First-principles data

MgLu2B6 (P6/mmm), P6/mmm chemical order, 67% hetero-pairs; mTASK; average DOS within approximately ±0.4 eV of the Fermi level: 0.194 states/eV per atom
ScTiPd (P-62m); PBEsol; cell volume per atom: 18 Å³/atom
Au7AgCoSn3 (Imm2); r2SCAN (remark: doubtful); total magnetic moment per atom: 0.2 μB/atom
ordered Zn0.5Cd0.5Se2 (P21/c); PBEsol (remark: doubtful); static k value: 22
Ca4Pd3Zn (Pmm2); r2SCAN; mass density: 4.669 g cm⁻³; nearest-neighbor distance averaged over all atoms: 2.834 Å; cell parameter a: 4.091 Å; b lattice parameter: 4.336 Å; cell length c: 10.92 Å; ⟨d_NN⟩ (Pd site, 2-fold coordination): 2.682 Å
ordered Cd0.5Zn0.5Te0.25S0.75 (Cm); LDA+U; harmonic average of the effective mass of holes over crystal directions: 0.254 m0
Ta6MoW4Ru (Imm2); HSE06; enthalpy of formation: -0.2 eV per atom
C3H20N4O10 (Fmm2), at 1 GPa; PBEsol+D3 (remark: doubtful); harmonic average of the effective mass of holes over crystal directions: 5.834 m0